Q: What does GGA-PBEsol give for a fully strained (unrelaxed in-plane) epitaxial Ag layer on Pd(111) (remark: the same calculation in r2SCAN+rVV10 missed its lab check on wetting)?
A: The layer 1 addition energy per atom, relative to the equilibrium bulk metal (negative: wets) is -0.29 eV, the incremental formation energy per atom of layer 2 vs. unstrained bulk metal is 0.02 eV, the incremental formation energy per atom of layer 3 vs. unstrained bulk metal is 0.07 eV, the change in surface energy on adding the first monolayer, relative to the bulk metal is -0.72 J m⁻², the binding energy per atom of the first monolayer relative to free atoms (positive = bound) is 3.38 eV and the energy change per atom on swapping the first monolayer with the substrate's outermost layer is 0.15 eV.

Task: estimate the ωB97M-V//ωB97X-D3(BJ) result for the Ir(CO)(NO) + CO⁺ product channel in the gas-phase dissociation of Ir(CO)₂(NO)⁺ (remark: not checked against measurements; unsure, as CCSD(T) disagrees).
Answer: dissociation energy D_0 7.46 eV

Q: What does RPBE//rev-vdW-DF2 give for the reaction Mo((CH3)3CN)2N* → Mo((CH3)3CN)N* + (CH3)3CN* on Mo/N-terminated β-Mo2N(001) (remark: the program warned about an electronic state; the saddle has no imaginary mode on a rigid slab)?
A: The forward activation barrier from the adsorbed reactant is 1.19 eV.

Task: estimate the r2SCAN+rVV10 result for a tetragonal BaTiO₃(001) film (space group P4mm) between two short-circuited SrO-terminated SrRuO₃(001) electrodes (21 cation planes thick, ending in TiO2, cubic perovskite SrRuO3 strained to fit the film, abrupt single-domain model, planes counted from the interface that the polarization points away from) (remark: not checked against measurements).
Answer: N(EF) in cation plane 7 3e-06 per eV per cation, N(EF) in cation plane 8 5.6e-08 per eV per cation, N(EF) in cation plane 9 2e-07 per eV per cation, N(EF) in cation plane 10 4.4e-09 per eV per cation, N(EF) in cation plane 11 1.4e-07 per eV per cation and N(EF) in cation plane 12 8.1e-09 per eV per cation

Q: What does r2SCAN+rVV10 give for rocksalt-structured Al₀.₆₇Sc₀.₃₃N with substitutional In at a cation fraction of 4.17% (stress-free, one quasi-random Al30Sc16In2N48 cell) (remark: not checked against measurements)?
A: The cell parameter a is 4.242 Å.

Task: estimate the ωB97M-V//ωB97X-D3(BJ) result for gaseous Si(O)HBr (name: bromohydridooxosilicon) (remark: the ion is at best metastable).
Answer: change in cation energy upon geometry optimization from the neutral structure -0.47 eV

Q: What does r²SCAN give for a Zn atom (bonded to 5 O; 3.77 Å from the defect) at an O vacancy holding one H (charge -1; as H on metal; the missing O was bonded to 1 Ga and 2 Zn; nearest metals Zn at 1.6 Å, Zn at 1.7 Å, Zn at 2.1 Å, Zn at 2.2 Å and Zn at 3.3 Å) in amorphous In-Ga-Zn-O (In:Ga:Zn = 1:1:4) (remark: such values missed their lab check; a learned potential made the glass; it may ionize in a larger cell; metals trap two of the electrons, and in HSE06 such forms are almost never as stable as charge +1; includes a lasting rearrangement of the glass)?
A: The ⁶⁷Zn C_Q is 19.1 MHz and the EFG asymmetry parameter η is 0.31.

Task: estimate the HSE06 on r2SCAN geometries result for an O atom (bonded to 3 In and 1 Zn at 1.96 to 2.42 Å) in amorphous In-Zn oxide (In:Zn = 5:1) (defect-free, quenched sample 1) (remark: such values missed their lab check; a learned potential made the glass).
Answer: ¹⁷O quadrupolar coupling constant C_Q 3.24 MHz

Task: estimate the LAK on r2SCAN geometries result for an O atom (bonded to 2 In, 1 Ga and 1 Zn at 1.89 to 2.19 Å) in InGaZnO₄ in the amorphous phase (defect-free, quenched sample 1) (remark: such values missed their lab check; a learned potential made the glass).
Answer: ¹⁷O quadrupolar coupling constant C_Q 2.49 MHz

Task: estimate the r²SCAN result for an N atom (bonded to 5 Ti at 1.98 to 2.29 Å; 1.9 Å from the defect's centre; 0.7 Å into the electrode from the electrode's outer plane that the polarization points towards) at interstitial H (2.6 Å into the electrode from the electrode's outer plane that the polarization points towards) in a stack of TiN(111)/o-Hf₀.₅Zr₀.₅O₂/TiN(111) capacitor with 5.6 excess O atoms/nm² (remark: one small model of the interface; the oxide has a head-to-head domain wall).
Answer: ground-state net Bader charge on the nitrogen atom -1.74 e

Q: What does rev-vdW-DF2//r2SCAN+rVV10 give for InMe3 adsorbed on hydroxylated wurtzite ZnO(10-10), with 3.0 terminal OH, 3.0 bridging OH and 3.0 H2O per nm² (coverage 0.75 per nm², intact) (remark: not checked against measurements; a bond of the surface opens)?
A: The adsorption energy (negative if bound) is -0.81 eV.

Q: What does RPBE//rev-vdW-DF2 give for the elementary step CCHCHCHCHC* + O* → CCHCHCCHC* + OH* on Ru(101̄1)?
A: The Ea relative to separately adsorbed reactants is 1.44 eV.

Task: estimate the optB88-vdW//rev-vdW-DF2 result for the reaction MoH2Cp2* → MoHCp2* + H* on Mo(321) (remark: the same calculation in rev-vdW-DF2 missed its lab check; the barrier may be too low, as DFT didn't follow the whole path; it probably has a faster way to split).
Answer: forward activation barrier from the adsorbed reactant 0.16 eV and transition-state energy relative to the gas-phase reactant -4.15 eV

Task: estimate the r2SCAN+rVV10 result for antipolar o-HfO₂ (Pbca) with 12.5% of cation sites occupied by In and 12.5% by Ta (stress-free, one quasi-random Hf24In4Ta4O64 cell) (remark: not checked against measurements).
Answer: minimum pseudocubic lattice parameter 4.985 Å, length of the middle pseudocubic axis 5.048 Å and longest pseudocubic lattice constant 5.211 Å

Task: estimate the GGA-PBEsol result for ZrO₂ with the monoclinic P21/c structure and dual cation substitution by La (3.12%) and Ta (3.12%) (stress-free, one quasi-random Zr30LaTaO64 cell) (remark: not checked against measurements).
Answer: minimum pseudocubic lattice parameter 5.143 Å, length of the middle pseudocubic axis 5.224 Å and longest pseudocubic lattice constant 5.300 Å

Q: What does r2SCAN with half a core hole give for an O atom (neighbours In at 2.07 Å (which has 5 O), In at 2.09 Å (6 O), In at 2.20 Å (6 O); 3.6 Å from the defect) at an O vacancy (charge 0; the missing O was bonded to 2 In, 1 Ga and 1 Zn; nearest metals In at 1.6 Å, In at 2.0 Å, Zn at 2.5 Å, Ga at 2.8 Å and Zn at 3.6 Å) in amorphous In-Ga-Zn oxide (In:Ga:Zn = 5:1:3) (1 eV broadening, energy scale calibrated to ZnO's measured peak) (remark: such values missed their lab check; a learned potential made the glass)?
A: The O K-edge absorption threshold (taken at a cross-section of 0.25 Mb) is 531.05 eV, the centre of gravity of the oxygen K-edge X-ray absorption spectrum over 528–548 eV is 538.06 eV, the location of the 1st of 2 maxima in the O K-edge absorption cross-section is 533.7 eV and the E_peak (O K-edge XAS, 2nd of 2 peaks) is 538.2 eV.